Computed values

PbCO<sub>4</sub> (P4/nbm) by r²SCAN -> density of states within about 0.4 eV of the Fermi level 0.665 states/eV per atom
Pt3NiGeSi3 (Pm) by PET-OMat-S (machine-learned potential) -> bulk modulus 159 GPa
GeScSbTe<sub>4</sub>, atomically thin sheet by HSE (remark: doubtful: the step to a band edge, which was taken from another method's bands, may not hold here) -> ionization potential 3.39 eV
W<sub>6</sub>PtCo intermetallic (Pm-3), lattice parameters set to W<sub>6</sub>PtAl values by revPBE -> density of states within about 0.2 eV of the Fermi level 1.027 states/eV per atom, spin polarisation near the Fermi level -14.61 %, largest spin moment on one atom 1.170 μB